GGA-PBEsol run on InCu2Nd (Fm-3m), (110) surface plane, 4.7 Å slab finished: magnetization M = 0.96 μB/atom
GGA-PBEsol run on Al5Ni3PtCo (P4mm) finished: density of states within about 0.4 eV of the Fermi energy = 0.468 states/eV per atom
r²SCAN run on NbS (P-3m1), Cd_Nb, site fraction 1/18 finished: substitution energy = 1.91 eV
SG4 run on Rh3Ti2Mg (P4/mmm), neutral V_Ti, supercell of 24 atoms finished: density of states within about 0.4 eV of the Fermi energy = 0.485 states/eV per atom
r²SCAN run on AlInPt2Mg4 (P-6m2), (11-20) surface plane, 6.7 Å slab finished: E_vac − E_F = 4.09 eV
rev-vdW-DF2 run on BaSiF6 (Fm-3m), (110) surface, 6.0 Å film finished: calculated band-gap energy = 5.12 eV
r²SCAN+SOC run on IrNiSi4 (R-3m), Ge substituting for Si (4-fold site), 1 in 16 finished: density of states within about 0.4 eV of the Fermi energy = 0.222 states/eV per atom
BLYP run on Mg4Au3Cu (R-3m) finished: density of states within about 0.2 eV of the Fermi energy = 0.280 states/eV per atom
r²SCAN run on 4H-SiC (P63mc), Na substituting for Si (site 2 of 2), 1 in 16 finished: substitution energy = 6.79 eV
GGA-PBEsol run on HfTeH2 (R3m), Sb_Te, site fraction 1/16 finished: calculated energy of the lowest unoccupied state relative to the highest occupied state = 0.000 eV
r²SCAN run on Ruddlesden–Popper Ti2Sr3O7 (I4/mmm), Au_Ti, site fraction 1/8 finished: cell parameter a = 3.928 angstrom, cell length c = 20.32 angstrom, doped-site bond distance d_avg, averaged over the 6 nearest neighbours = 2.036 angstrom, relative variation of the volume per atom = 1.248 %
vdW-DF3-opt2 run on AuClF (C2/c) finished: density of states within about 0.4 eV of the Fermi energy = 0.434 states/eV per atom, mixing energy relative to AuF2 and AuCl2 in the Cmce structure = -4.755 meV atom⁻¹
HSE run on Al5Ga3As6Sb2 (Cm) finished: calculated band-gap energy = 1.07 eV
PET-OMat-S (machine-learned potential) run on Ti2Hf5C7 (C2/m), Si_C (site 2 of 4), site fraction 1/21 finished: substitution energy = 3.12 eV
HSE run on CuY3Mg3Ge2 (P-62m), neutral H_i, 27-atom cell, chemical potentials of the pure elements (remark: doubtful: it includes the strain energy of another functional's geometry) finished: E_f = -0.17 eV
BEEF-vdW run on CrGe2F6 (P-1) finished: calculated band-gap energy = 0.95 eV
LDA run on Pt2ZrSe4Te2 (Cm), two-dimensional crystal, 2-layer-thick film (remark: doubtful) finished: E_vac − E_F = 5.05 eV
HISS run on Al5Cu (P4/mmm), (101) surface plane, 13.6 Å slab finished: calculated band-gap energy = 0.00 eV
PET-OMat-S (machine-learned potential) run on ScHfZr6 (P-6m2), Ta substituting for Zr (site 1 of 2), 1 in 18 finished: substitution energy = 0.55 eV
HSE run on V2Nb3N5 (P-6m2), P_N (next to 3 Nb and 3 V), site fraction 1/20 finished: substitution energy = 2.83 eV
PET-MAD-S 1.6 (machine-learned potential) run on K3Na3As2PH3 (R3) finished: atomic volume = 23.6 Å³ per atom
HSE run on Zn2Pd2Ca (P4/mbm), Pt_Pd, site fraction 1/12 finished: density of states within about 0.4 eV of the Fermi energy = 0.274 states/eV per atom
GGA-PBEsol run on Ti4C (R-3m), (10-11) surface, 7.7 Å film finished: density of states within about 0.2 eV of the Fermi energy = 1.057 states/eV per atom
r²SCAN run on GaFeCr2N (P4/mmm), neutral V_Fe, supercell of 30 atoms finished: mean outward displacement of first-shell atoms from the defect site = 0.020 angstrom